We ran r2SCAN+rVV10 on Y3Se4 (I4/mmm) and found that its imaginary dielectric function ε2 (interband only) at 0.5 eV is 0.59, its imaginary dielectric function ε2 (interband only) at 0.75 eV is 0.21, its imaginary dielectric function ε2 (interband only) at 1 eV is 0.09, its imaginary dielectric function ε2 (interband only) at 1.25 eV is 0.05, its imaginary dielectric function ε2 (interband only) at 1.5 eV is 0.09 and its imaginary dielectric function ε2 (interband only) at 2 eV is 1.2. We ran r2SCAN+rVV10 on Ta2PdSe2S4 (C2/m, No. 12) and found that its Fermi-level DOS including spin-orbit effects is 0.05 per eV per atom.